According to TASK on r2SCAN geometries, α-Ga2O3 (R-3c) with Si/(Si+Ga) = 3.12% (1.3×10²¹ cm⁻³) (periodic array of neutral dopants, at the undoped r2SCAN lattice, no spin-orbit coupling) (remark: not checked against measurements) has a folding-corrected band slope dE/dk at the Fermi surface relative to the undoped band's of 0.99, a spectral weight of the unfolded band at the Fermi surface of 99 %, a Si-derived fraction of the band at the Fermi level EF of 0.7 % and a host band weight on the substitution site before doping (at the Fermi surface) of 1.7 %.
At the r2SCAN meta-GGA level, an In atom (bonded to 5 O; 3.31 Å from the defect) at an O vacancy (charge +2; the missing O was bonded to 3 Ga; nearest metals Ga at 1.6 Å, Ga at 2.4 Å, Ga at 3.1 Å, In at 3.3 Å and Ga at 3.6 Å) in a-In-Ga-O (cation ratio In:Ga = 1:5) (remark: such values missed their lab check, which had only other elements; a learned potential made the glass; includes a lasting rearrangement of the glass) shows a ¹¹⁵In quadrupolar coupling constant C_Q of -182 MHz and a quadrupolar asymmetry parameter ηQ of 0.43.
At the one-shot HSE06 on r2SCAN+rVV10 orbitals and geometries level, a free-standing (101) film of 6 cation layers cut from tetragonal (P42/nmc) HfO2 (indexed on a 3.6 × 3.6 × 5.2 Å cell, bare, doped with 2 Lu for Hf and 1 O vacancy per 45 Å² cell, dopants in the middle layers) (remark: not checked against measurements; includes the doped film's leaving its phase; the k-mesh can miss a band edge; 4f levels left out) shows an electron affinity Eea of the termination with the higher vacuum energy of 2.75 eV.
At the HSE06 hybrid DFT level, Hf on Al's site next to interstitial H in θ-Al2O3 in C2/m (in its lowest form at each charge) (remark: not checked against measurements) shows a (0/-1) CTL above the VBM of 6.16 eV, a pressure coefficient of the (0/-1) charge transition level with respect to the valence band edge of 10 meV/GPa and a ∂(E_CBM − ε(0/-1))/∂P of 36 meV/GPa.
According to LAK on r2SCAN geometries, an O atom (bonded to 1 In and 3 Zn; 3.20 Å from the defect) at interstitial H (charge -1; as H on metal; nearest metals Zn at 1.6 Å, Zn at 2.4 Å, Zn at 2.4 Å, Zn at 2.7 Å and Zn at 3.2 Å) in amorphous In-Zn oxide (In:Zn = 1:3) (remark: such values missed their lab check; a learned potential made the glass; usually not the lowest form at this charge; includes a lasting rearrangement of the glass) has a ¹⁷O quadrupole coupling C_Q (eQV_zz/h) of -1.32 MHz.
According to r2SCAN on HSE06 geometries, Zr at the Al position complexed with S at the N position (ZrAl–SN) in aluminium nitride (charge -1, spin 1/2, about C1 symmetry, nucleus: Al with 3 N at 1.85 to 1.87 Å and 1 S at 2.18 Å, 3.76 Å from the atom with the most spin) (remark: the ground state is unsure) has a ²⁷Al nuclear quadrupole coupling constant (NQCC) of 8.04 MHz and a spin density integrated over the atom's Voronoi cell of 0.018 electrons.
According to transition-state theory with Eckart tunneling on PW6B95-D3(BJ)//ωB97X-D3(BJ), the gas-phase protolysis WHCp2(OH) + H2O → WCp2(OH)2 + H2 (remark: the same calculation in ωB97M-V missed its lab check on rates) has a log₁₀ of the second-order rate constant (cm³ molecule⁻¹ s⁻¹) in the infinite-pressure limit at 100 °C of -40.0, a log₁₀ of the second-order rate constant (cm³ molecule⁻¹ s⁻¹) in the infinite-pressure limit at 200 °C of -34.3, a log₁₀ of the second-order rate constant (cm³ molecule⁻¹ s⁻¹) in the infinite-pressure limit at 300 °C of -30.5 and a log₁₀ of the second-order rate constant (cm³ molecule⁻¹ s⁻¹) in the infinite-pressure limit at 400 °C of -27.8.
According to DD-r2SCAN, Fe at the Ti position (FeTi) in rutile titanium(IV) oxide (net spin 3 μB at charge +1 and 4 μB at charge 0) (remark: one charge is never the lowest (negative U); the spin is unsure; depends on the cell's size; such values missed their lab check) has an effective phonon frequency ħΩ for charge state +1 in the +1/0 configuration coordinate diagram of 25 meV, an energy released on relaxing charge state 0 from the equilibrium geometry of charge state +1 to its own of 1.20 eV, a Huang–Rhys factor in charge state 0, starting from the geometry of charge state +1 of 35, an effective phonon frequency ħΩ for charge state 0 in the +1/0 configuration coordinate diagram of 29 meV and an emission FWHM at 0 K for electron capture in charge state +1 of 0.53 eV.
At the PBE0-D3(BJ) on r2SCAN+rVV10 geometries level, the reaction Zn-O + H2 → Zn-H + H-O of one molecule with one Zn-O bond in amorphous Zn2SiO4 (at one 2.01 Å bond picked for a low product, with the attacked Zn bonded to 5 O, and the leaving O to 1 Si and 2 Zn at angles of 95° and 140° to the bond) (remark: a learned potential made the glass) shows a calculated Γ-point band gap of the cell before the molecule is introduced of 4.85 eV and a calculated Γ-point electronic gap of the cell in the initial state (molecule in place, not yet reacted) of 4.91 eV.
At the ωB97M-V/C-PCM//B3LYP-D4 level, the aqueous cleavage of the Ge-Ge bond of Ge(GeH3)2(OH)-GeH3 (a cluster model of germanium) by HF2⁻ with NH4⁺ (3 further explicit waters, etchant at 1 mol/L, its parts already together, direct path with no adduct) (remark: this method missed its lab check; ωB97M-V's barriers for Ge and SiGe are far above those from measured etch rates) shows a largest free energy barrier at 25 °C measured from the reactants or any preceding minimum of 140.8 kJ/mol and a log10 k (Eyring, per bond, k in s⁻¹, 25 °C, 1 M preassociated etchant) of -11.9.
According to r2SCAN with HSE06 band edges, C at the Bi position (CBi) in Aurivillius-phase strontium bismuth tantalum oxide in Cmc21, #36 (remark: a charge may not be stable; a further charge may be stable; this method missed its lab check) has a highest stable charge q of 1 e and a minimum stable charge q_min of -1 e.
At the dielectric-dependent r2SCAN hybrid on r2SCAN geometries level, interstitial lithium at the 30° Shockley partial with an indium core in indium monophosphide in F-43m, #216 (Burgers vector 1/6⟨112⟩, line along ⟨110⟩, glide plane (111), core structure: glide set, with its core atoms paired along the line, one defect per 16.7 Å of line) (remark: the same calculation in r2SCAN missed its lab check in Si; includes the potential of a charged line, which depends on the cell) shows a defect–dislocation binding energy for q = +1, positive for attraction of 0.35 eV.